{"formula": "clean c-TaN(100), distorted", "case": "MoCl5 adsorbed on a full inhibitor layer of (dimethylamino)trimethylsilane (bound by SiMe3(NMe2) → SiC5H14N* + ½ H2; 1.9 per nm²), 1.54 nm² cell, gas at 10 Pa", "xc": "transition-state theory on r²SCAN+rVV10", "remark": "not checked against measurements; its electronic state is in doubt; the ideal slab's distortion is peculiar to this cell; with estimated vibrations", "log10 of the equilibrium fractional coverage by the intact molecule, ignoring reactions (400 °C)": 0.0}
{"formula": "bare Ru(0001)", "case": "reaction [C4H7O2]* + Ru(tmm)(CO)3 → [C4H7O2]Ru(tmm)(CO)2* + CO (Ru(tmm)(CO)3 = tricarbonyl(trimethylenemethane)ruthenium) at a full inhibitor layer of butanoic acid (bound by nPrCOOH → C4H7O2* + ½ H2; 6.3 per nm²), 1.57 nm² cell", "xc": "rev-vdW-DF2//r²SCAN+rVV10", "remark": "not checked against measurements; from a constrained structure, not a true saddle", "transition-state energy (relative to the separated reactants) [eV]": 5.46, "activation barrier (from the adsorbed state) [eV]": 5.76}
{"formula": "bare W(110) surface", "case": "tetraisopropoxohafnium adsorbed on a full inhibitor layer of butanethiol (bound by BuSH → C4H9S* + ½ H2; 6.1 per nm²), 1.48 nm² cell", "xc": "transition-state theory on r²SCAN+rVV10", "remark": "not checked against measurements; with estimated vibrations", "log10 of the rate constant of molecular desorption in s⁻¹ (150 °C)": 12.6}
{"formula": "amorphous SiO2 with 4.1 OH per nm²", "case": "reaction O-H* + CoCp(CO)2 → O-Co(CO)2* + CpH (CoCp(CO)2 = dicarbonyl(cyclopentadienyl)cobalt) at a full inhibitor layer of acetic acid (bound by AcOH + OH* → C2H3O2* + H2O; 3.4 per nm²), 1.45 nm² cell", "xc": "r²SCAN+rVV10", "remark": "not checked against measurements; from a constrained structure, not a true saddle; one patch of a glass that a learned potential made; the slab has a lower form", "transition-state energy (relative to the separated reactants) [eV]": 2.24, "activation barrier (from the adsorbed state) [eV]": 2.93, "shift of the transition-state energy by the inhibitor (inhibited less uninhibited surface, each at its best site) [eV]": 1.12}
{"formula": "bare WC(0001), ending in W", "case": "reaction Hf(NMe2)4 → C8H23HfN4* + H* (by C-H scission; Hf(NMe2)4 = tetrakis(dimethylamido)hafnium) at a full inhibitor layer of aniline (bound by aniline → C6H6N* + ½ H2; 3.4 per nm²), 0.88 nm² cell", "xc": "rev-vdW-DF2//r²SCAN+rVV10", "remark": "not checked against measurements; from a constrained structure, not a true saddle; the layer has a lower form", "transition-state energy (relative to the separated reactants) [eV]": 1.37, "shift of the transition-state energy by the inhibitor (inhibited less uninhibited surface, each at its best site) [eV]": 4.38}
{"formula": "monoclinic HfO2(001) (aminated, bridging NH2: 3.8 nm⁻², bridging OH: 3.8 nm⁻²)", "case": "reaction N-H* + Hf(NMe2)4 → N-Hf(NMe2)3* + HNMe2 (Hf(NMe2)4 = tetrakis(dimethylamido)hafnium), 1.06 nm² cell, gas at 10 Pa", "xc": "transition-state theory on r²SCAN+rVV10", "remark": "this method missed its lab check on sticking probabilities; crowded by its periodic images; the slab has a lower form; with estimated vibrations", "log10 of the prefactor of the reaction from the adsorbed state in s⁻¹ (250 °C)": 14.0, "log10 of the rate constant of the reaction from the adsorbed state in s⁻¹ (250 °C)": 8.9}
{"formula": "pristine TiN(100)", "case": "reaction C4H7O* + H2 → butanal + H* at a full inhibitor layer of butanal (bound by butanal → C4H7O* + ½ H2; 5.6 per nm²), 1.78 nm² cell, gas at 10 Pa", "xc": "transition-state theory on optB88-vdW//r²SCAN+rVV10", "remark": "r2SCAN+rVV10 missed its lab check on layers' densities and losses; the loss may only thin the layer", "log10 of the net rate per site in s⁻¹, ignoring competing reactions (150 °C)": -12.4, "log10 of the net rate per site in s⁻¹, ignoring competing reactions (250 °C)": -8.3, "log10 of the net rate per site in s⁻¹, ignoring competing reactions (350 °C)": -5.7, "log10 of the net rate per site in s⁻¹, ignoring competing reactions (450 °C)": -3.8}
{"formula": "β-Si3N4(0001) with mixed OH/NH termination (6.0 and 6.0 groups per nm², respectively)", "case": "reaction O-H* + Mo(PhEt)2 → O-Mo(PhEt)(PhEt·H)* (Mo(PhEt)2 = bis(ethylbenzene)molybdenum), 1.50 nm² cell", "xc": "rev-vdW-DF2//r²SCAN+rVV10", "remark": "r2SCAN+rVV10 missed its lab check on barriers; a lower path may exist; the slab has a lower form", "activation barrier (from the adsorbed state) [eV]": 1.44, "transition-state energy (relative to the separated reactants) [eV]": 0.65}
{"formula": "wurtzite CoO(0001) with 5.7 bridging OH per nm² (a model of cobalt's native oxide)", "case": "bis(ethylcyclopentadienyl)ruthenium adsorbed on a full inhibitor layer of (dimethylamino)trimethylsilane (bound by SiMe3(NMe2) + H* → SiC3H9* + C2H7N; 2.8 per nm²), 1.40 nm² cell, gas at 10 Pa", "xc": "transition-state theory on HSE06-D3(BJ)//r²SCAN+rVV10", "remark": "not checked against measurements; with estimated vibrations", "log10 of the equilibrium fractional coverage by the intact molecule, ignoring reactions (250 °C)": -8.9}
{"formula": "OH- and H-passivated Si(100)-(2×1) with one of each on every dimer and the OH groups lined up on a single side of the row", "case": "tricarbonyl(2,3-dimethylbutadiene)ruthenium adsorbed, 1.18 nm² cell", "xc": "ωB97M-V//r²SCAN+rVV10", "remark": "not checked against measurements", "molecular adsorption energy (negative if bound) [eV]": -0.73}
{"formula": "Si0.5Ge0.5(100), with OH on each dimer's Si and H on its Ge, on alternate sides of the row", "case": "reaction O-H* + Ru(tmm)(CO)3 → O-Ru(CO)3(tmm·H)* (Ru(tmm)(CO)3 = tricarbonyl(trimethylenemethane)ruthenium) at a full inhibitor layer of (dimethylamino)trimethylsilane (bound by SiMe3(NMe2) + H* → SiC3H9* + C2H7N; 3.3 per nm²), less one molecule per cell,, 1.22 nm² cell, gas at 10 Pa", "xc": "transition-state theory on r²SCAN+rVV10", "remark": "not checked against measurements; one random arrangement of the alloy; with estimated vibrations", "Arrhenius activation energy of the reaction from the adsorbed state (250 °C) [eV]": 1.43, "log10 of the prefactor of the reaction from the adsorbed state in s⁻¹ (250 °C)": 12.0, "log10 of the rate constant of the reaction from the adsorbed state in s⁻¹ (250 °C)": -1.7, "log10 of the reverse rate constant in s⁻¹ (250 °C)": 3.7, "log10 of the forward rate per site in s⁻¹, ignoring the reverse reaction (250 °C)": -10.7}
{"formula": "bare Co(0001)", "case": "reaction Mo(cht)(CO)3 → C10H7MoO3* + H* (by C-H scission; Mo(cht)(CO)3 = tricarbonyl(cycloheptatriene)molybdenum), 0.84 nm² cell, gas at 10 Pa", "xc": "transition-state theory on rev-vdW-DF2//r²SCAN+rVV10", "remark": "this method missed its lab check on sticking probabilities; a higher saddle may lie on the way; a lower path may exist; assumes that the H is carried off; crowded by its periodic images; other bonds change too; with estimated vibrations", "log10 of the net rate per site in s⁻¹, ignoring competing reactions (150 °C)": 2.1, "log10 of the net rate per site in s⁻¹, ignoring competing reactions (250 °C)": 3.9, "log10 of the net rate per site in s⁻¹, ignoring competing reactions (350 °C)": 4.1, "log10 of the net rate per site in s⁻¹, ignoring competing reactions (450 °C)": 4.1}